1. HgZn3S4 (010) surface in Cm, 9.6 Å slab: PBEsol calculated direct band gap 1.822 eV
2. TaMoAs2I2 in Cm, sheet, 1 layer: PBE+D3(BJ) formation energy 0.02 eV/atom
3. Ga2AlAsSb2 in P3m1: r2SCAN volume per atom 27.0 Å³/atom
4. A-type lutetium oxide (0001) surface in P-3m1, 17.2 Å slab: PBE (remark: doubtful: it includes the strain energy of another functional's geometry) surface energy σ 0.61 J m-2
5. InAlPSb (11-20) surface in P3m1, 4.3 Å slab: PBE surface energy σ 0.40 J m-2
6. TiSSe in R3m, 2D slab, 5-layer: PBE+D3(BJ) cleavage energy Ecl 0.50 J m-2
7. HgAl2S4 in I41/amd, substitutional Tl on the Hg site, 1 in every 4 substituted: PBE lattice parameter a 7.408 Å, lattice constant c 10.44 Å, mean distance between the dopant and its 4 nearest neighbours 2.636 Å, change in average atomic volume 1.918 %
8. CuNi3, slab model of the (111) surface, around 8 Å in thickness: PBEsol work function Φ 5.22 eV
9. α-SnO in P4/nmm, sheet, 2 layers: vdW-DF-cx EA 3.37 eV; vs experiment: SnO (P4/nmm): electron affinity 3.8 eV (printed film about 4 nm thick, UPS)
10. ZrGe2 in Cmcm, (010) surface, 14.9 Å film: PBE density of states within about 0.2 eV of the Fermi energy 0.324 states/eV per atom
11. Al4SbAs3 in P-43m: r2SCAN calculated band gap 1.08 eV
12. hexagonal close-packed ruthenium (0001) surface, 4.3 Å slab: r2SCAN density of states within about 0.2 eV of the Fermi energy 1.258 states/eV per atom